Calculated properties

[r²SCAN+rVV10] single Co atom adsorbed at an A-type, square-microfaceted step of Ru(0001) (remark: this method missed its lab check on barriers; the program warned about an electronic state; the slab's magnetism may be an artefact): activation energy for step descent via the exchange mechanism, starting at the upper edge = 0.611 eV, ESB for descent by exchange (descent transition state relative to terrace transition state) = 0.621 eV